tetragonal CrGeNbO6 [P42nm, #102] was studied in r²SCAN+U, where its K/G equals 1.98, its longitudinal sound velocity equals 8.36 km/s, its transverse elastic wave velocity vt equals 4.60 km/s, its mean sound velocity vm equals 5.12 km/s, its Debye temperature θD equals 700 K and its κph,min equals 2.1 W/(m K).
orthorhombic La2Pt8Sb [Amm2, #38] was studied in r2SCAN meta-GGA (remark: metallic, and in good metals electrons carry most of the heat), where its K/G equals 3.75, its longitudinal sound velocity equals 3.78 km/s, its transverse elastic wave velocity vt equals 1.67 km/s, its mean sound velocity vm equals 1.89 km/s, its Debye temperature θD equals 208 K and its κph,min equals 0.54 W/(m K).
tetragonal Sc2IrGa8 [P4/mmm, #123] was studied in r2SCAN meta-GGA (remark: metallic, and in good metals electrons carry most of the heat), where its K/G equals 2.24, its longitudinal sound velocity equals 4.54 km/s, its transverse elastic wave velocity vt equals 2.40 km/s, its mean sound velocity vm equals 2.68 km/s, its Debye temperature θD equals 311 K and its κph,min equals 0.79 W/(m K).
Within r²SCAN+rVV10, monoclinic Cs3AsO3S [P21/m, #11] is found to have a K/G of 2.02, a longitudinal sound velocity of 3.16 km/s, a transverse elastic wave velocity vt of 1.73 km/s, a mean sound velocity vm of 1.93 km/s, a Debye temperature θD of 196 K and a κph,min of 0.43 W/(m K).
As measured, CaSiO3 (wollastonite, P-1) has a longitudinal speed of sound of 7.48 km/s, a transverse speed of sound of 4.26 km/s and a Debye temperature of 594 K (from elastic constants). parawollastonite (CaSiO3) [P21/c, #14] was studied in r2SCAN meta-GGA, where its K/G equals 2.02, its longitudinal sound velocity equals 7.66 km/s, its transverse elastic wave velocity vt equals 4.18 km/s, its mean sound velocity vm equals 4.66 km/s, its Debye temperature θD equals 586 K and its κph,min equals 1.6 W/(m K).
rhombohedral La2Fe3Co [R-3m, #166] was studied in r2SCAN meta-GGA (remark: metallic, and in good metals electrons carry most of the heat), where its K/G equals 2.91, its longitudinal sound velocity equals 3.89 km/s, its transverse elastic wave velocity vt equals 1.89 km/s, its mean sound velocity vm equals 2.12 km/s, its Debye temperature θD equals 242 K and its κph,min equals 0.63 W/(m K).
Within r²SCAN+rVV10, CuC6N2H4SCl [Ima2] is found to have a K/G of 2.93, a longitudinal sound velocity of 3.82 km/s, a transverse elastic wave velocity vt of 1.85 km/s, a mean sound velocity vm of 2.08 km/s, a Debye temperature θD of 273 K and a κph,min of 0.82 W/(m K).
MnRu3Al2 [Cmmm] was studied in r2SCAN meta-GGA (remark: metallic, and in good metals electrons carry most of the heat), where its K/G equals 1.71, its longitudinal sound velocity equals 6.68 km/s, its transverse elastic wave velocity vt equals 3.83 km/s, its mean sound velocity vm equals 4.26 km/s, its Debye temperature θD equals 535 K and its κph,min equals 1.4 W/(m K).
monoclinic K4GeO3(NH2)2 [P21/c, #14] was studied in r2SCAN meta-GGA, where its K/G equals 2.17, its longitudinal sound velocity equals 4.14 km/s, its transverse elastic wave velocity vt equals 2.21 km/s, its mean sound velocity vm equals 2.47 km/s, its Debye temperature θD equals 301 K and its κph,min equals 0.80 W/(m K).
Within r2SCAN meta-GGA, orthorhombic LaMg5Zn2 [Immm, #71] (remark: metallic, and in good metals electrons carry most of the heat) is found to have a K/G of 1.80, a longitudinal sound velocity of 4.81 km/s, a transverse elastic wave velocity vt of 2.72 km/s, a mean sound velocity vm of 3.02 km/s, a Debye temperature θD of 317 K and a κph,min of 0.71 W/(m K).
Within r2SCAN meta-GGA, hexagonal Ca6GaN5 [P63/mcm, #193] is found to have a K/G of 2.31, a longitudinal sound velocity of 6.39 km/s, a transverse elastic wave velocity vt of 3.35 km/s, a mean sound velocity vm of 3.74 km/s, a Debye temperature θD of 431 K and a κph,min of 1.1 W/(m K).
Within r2SCAN meta-GGA, tetragonal SrCoAuP [P4/nmm, #129] (remark: metallic, and in good metals electrons carry most of the heat) is found to have a K/G of 2.20, a longitudinal sound velocity of 4.06 km/s, a transverse elastic wave velocity vt of 2.16 km/s, a mean sound velocity vm of 2.41 km/s, a Debye temperature θD of 266 K and a κph,min of 0.64 W/(m K).